DFT results

Within r²SCAN on HSE06 geometries, a complex of Cd replacing Ga and Cd replacing Ga in wurtzite GaN (charge -1, spin 1/2, about Cs symmetry, nucleus: Cd with 4 N at 2.15 to 2.19 Å, part of the defect, 2.19 Å from the atom with the most spin, the lower in isotropic coupling's size of 2 such) (remark: the isotropic part lacks core polarization) is found to have a Fermi contact coupling constant of ¹¹¹Cd of 223 MHz and an axial hyperfine parameter b of ¹¹¹Cd (defined by A∥ = a + 2b) of -21.2 MHz.
Cd replacing Si in α-quartz SiO₂ in P3₂21 (charge +2, spin 2, about C2 symmetry, nucleus: Cd with 4 O at 2.12 to 2.13 Å, part of the defect, 2.12 Å from the atom with the most spin) was studied in DFT-HSE06 (remark: a lower, rearranged state exists; the ground state is unsure; the isotropic part lacks core polarization), where its Fermi contact coupling constant of ¹¹¹Cd equals 115 MHz and its axial hyperfine parameter b of ¹¹¹Cd (defined by A∥ = a + 2b) equals 2.95 MHz.